DFT results

HfSn2SeS3(101) slab (Pnma) by r²SCAN+rVV10 -> surface energy 0.33 J/m2
GaTi3N2 (P6_3/mmc) by DFT (r2SCAN) -> theoretical band gap 0.00 eV
Cs2MnZrNb2O6F6 (C2/m) by r²SCAN+U+rVV10 -> formation energy -3.19 eV/atom
CsTi6Ge6Te6 (Fmmm) by DFT (r2SCAN) -> phonon-limited resistivity at 300 K along the best direction in r2SCAN 16.80 μΩ cm, ratio of the highest to the lowest resistivity by direction in r2SCAN 326.40, phonon-limited resistivity at 77 K by Ziman's formula in r2SCAN 3.17 μΩ cm, rise of the phonon-limited resistivity with temperature at 300 K in r2SCAN 0.378 % per K, Drude lifetime of the electrons at 300 K in r2SCAN 25.3 fs, plasma energy in r2SCAN 2.75 eV
BaPbTi2O6 (R3m) by hybrid DFT (HSE06) -> theoretical band gap 3.72 eV
InAlO3 (Pna2_1) by DFT (r2SCAN) -> magnetic moment 0.00 μB/atom
ScVCrSn (F-43m) by harmonic phonons (r²SCAN, with PBEsol+U's Born charges) -> lowest optical phonon at Γ (negative if imaginary) by r2SCAN 165 cm⁻¹, highest phonon at Γ without the LO shift by r2SCAN 254 cm⁻¹, lowest phonon among the waves that double the cell (negative if imaginary) by r2SCAN 89 cm⁻¹, most imaginary phonon (negative, or 0 if there is none) by r2SCAN 0 cm⁻¹, top of the phonon spectrum by r2SCAN 272 cm⁻¹, mean phonon frequency by r2SCAN 177 cm⁻¹
LaPaO4 (I41/amd) by DFT (r2SCAN) -> shear modulus 55 GPa, Young's modulus 152 GPa
MnFeO3 (P-1) by r²SCAN+U -> theoretical band gap 0.80 eV
L21 MnCo2As(100) slab by DFT (r2SCAN) -> work function 4.86 eV
InAl2BiSb2 (P-4m2) by r²SCAN+rVV10 -> theoretical band gap 0.68 eV
pyrite-type NiS2 (Pa-3) by DFT (r2SCAN) -> bulk modulus 94 GPa [observed: bulk modulus 109 GPa (vaesite, linear P-V fit to 4 GPa, static compression)]
3C-SiC (F-43m) by r²SCAN+rVV10 -> density 3.23 g/cm³, energy above competing phases -324 meV/atom, cohesive energy 6.59 eV/atom [observed: density 3.2 g/cm³ (β, powder), cohesive energy 6.15 eV per atom (zincblende)]
C5H8ON2F4 (C2/c), (010) surface by r²SCAN+rVV10 -> surface energy 0.17 J/m2
Zr2Al5Si (P21/m), (10-2) surface by DFT (r2SCAN) -> surface energy 1.63 J/m2
ordered HgGe0.5Si0.5P2 (I-4) by hybrid DFT (HSE06) -> lattice thermal conductivity in its best direction at 300 K by the Boltzmann equation in HSE06 3.89 W/(m K)
TlBi (P2_1/m) by DFT (r2SCAN) -> phonon-limited resistivity at 300 K along the best direction in r2SCAN 43.60 μΩ cm, ratio of the highest to the lowest resistivity by direction in r2SCAN 2.74, phonon-limited resistivity at 77 K by Ziman's formula in r2SCAN 17.90 μΩ cm, rise of the phonon-limited resistivity with temperature at 300 K in r2SCAN 0.335 % per K, Drude lifetime of the electrons at 300 K in r2SCAN 2.6 fs, plasma energy in r2SCAN 5.05 eV
Ag6NiGe2O6 (P-31m) by r²SCAN, for the best-conducting or the mean polarisation -> photon energy at which transitions between bands give an ε2 of 1 for the best-conducting or the mean polarisation 3.08 eV, energy of the lowest plasmon for the best-conducting or the mean polarisation 2.41 eV
Be2Si2C3(001) slab (P4_2/nmc) by DFT (r2SCAN) -> ionization potential 3.28 eV
HgGeS (Cmc2_1) by r²SCAN+rVV10 -> density 6.93 g/cm³, energy above competing phases 67 meV/atom, cohesive energy 2.74 eV/atom
AgHgBeInTe4 (I-4) by DFT (r2SCAN) -> shear modulus 18 GPa, Young's modulus 48 GPa
ordered Ga0.25Al0.75N (P-43m) by DFT (r2SCAN) -> volume 10.7 Å³/atom
KVCl6(11-20) slab (R-3) by r²SCAN+rVV10 -> surface energy 0.15 J/m2
Y2GaRuO6 (P2_1/c) by DFT (r2SCAN) -> formation energy -2.70 eV/atom
Ac3ThBi4 (Pm-3m) by DFT (PBEsol) -> logarithmic mean energy of the phonons that couple, with spin-orbit coupling 8.6 meV, product of λ and the phonons' mean square energy, with spin-orbit coupling 21 meV²
ZrTc2 (P63/mmc) by DFT (r2SCAN) -> bulk modulus 228 GPa
LiNbWO6 (R3) by hybrid DFT (HSE06) -> theoretical band gap 4.45 eV
BaCdSiS4 (Ama2) by r²SCAN+rVV10 -> static dielectric constant 8.6
Zr4RhN2 (I4/mmm) by DFT (PBEsol) -> density 7.87 g/cm³, energy above competing phases 49 meV/atom, states at Fermi level 0.56 per eV per atom
Ba5Co2N4 (P4/ncc), temperature: 300 by Boltzmann equation in PET-OMat, on a structure that the potential relaxed and DFT didn't (remark: without scattering by spins) -> mean lattice thermal conductivity at 300 K by the Boltzmann equation in a learned potential 0.87 W/(m K), lattice thermal conductivity in its best direction at 300 K by the Boltzmann equation in a learned potential 0.94 W/(m K), lattice thermal conductivity in its worst direction at 300 K by the Boltzmann equation in a learned potential 0.84 W/(m K), ratio of the best direction's lattice thermal conductivity to the worst's at 300 K by the Boltzmann equation in a learned potential 1.12, mean lattice thermal conductivity with one isotope of each element at 300 K by the Boltzmann equation in a learned potential 0.87 W/(m K), lattice thermal conductivity along a at 300 K by the Boltzmann equation in a learned potential 0.84 W/(m K)
LiGaSi2SeS (P-3m1) by hybrid DFT (HSE06) -> theoretical least direct gap 1.55 eV, theoretical band gap with spin-orbit coupling 1.52 eV
TaVTc2 (Fm-3m) by DFT (r2SCAN) -> shear modulus 128 GPa, Young's modulus 332 GPa